At the r2SCAN meta-GGA level, an In atom (bonded to 5 O at 2.10 to 2.23 Å) in amorphous In-Zn-O with In:Zn = 5:1 (melt-quench model no. 3, without defects) (remark: such values missed their lab check, which had only other elements; a learned potential made the glass) shows a C_Q(¹¹⁵In) of 139 MHz and an EFG tensor asymmetry of 0.34. According to r2SCAN meta-GGA, an In atom (bonded to 5 O; 3.33 Å from the defect) at an O vacancy (charge +2; the missing O was bonded to 3 Ga; nearest metals Ga at 1.9 Å, Ga at 2.1 Å, Ga at 2.4 Å, Ga at 3.1 Å and In at 3.3 Å) in amorphous In-Ga-O with In:Ga = 1:2 (remark: such values missed their lab check, which had only other elements; a learned potential made the glass) has a C_Q(¹¹⁵In) of 253 MHz and an EFG tensor asymmetry of 0.86.